First-principles data

We ran r²SCAN on oxygen interstitial migration in NbSi2 (P6222) (O surrounded by 2 Si and 1 Nb at the rate-determining saddle point for three-dimensional diffusion) and found that its vibrational energy ħω of O in the fixed host (lower of two modes across the path) is 64 meV and its vibrational energy ħω of O in the fixed host (higher of two modes across the path) is 81 meV.